First-principles data

formula & symmetry & method & real part of the relative permittivity at 633 nm & ε2 at 633 nm \\
\hline
RhIrPt & P3m1, no. 156 & r2SCAN meta-GGA & -28 & 29 \\
La2Pt4Si3Sb & P-4m2, no. 115 & r2SCAN meta-GGA & -0.37 & 16 \\
Sr2Rh3PtGe4 & P-4m2, no. 115 & r2SCAN meta-GGA & -6.4 & 9.0 \\
Ba2RhPdZn6 & Fm-3m & r2SCAN meta-GGA & 7.9 & 9.2 \\
La2RhPd3Sn2 & P3m1 & r2SCAN meta-GGA & -1.0 & 11 \\
NiZnBi & P21/m, no. 11 & r2SCAN meta-GGA & -9.1 & 23 \\
SrAu3Be & P4/nmm, no. 129 & r2SCAN meta-GGA & -9.5 & 19 \\
ZrWSi & Pnma, no. 62 & r2SCAN meta-GGA & 5.5 & 22 \\
PtAuZn2 & Cmmm, no. 65 & r2SCAN meta-GGA & -9.5 & 11 \\
TiRhSi & P21/m & r2SCAN meta-GGA & 2.5 & 27 \\
MgFe3Rh4 & R-3m, no. 166 & r2SCAN meta-GGA & 3.3 & 31 \\
V4Rh4Ir5 & I4/m, no. 87 & r2SCAN meta-GGA & -5.3 & 49 \\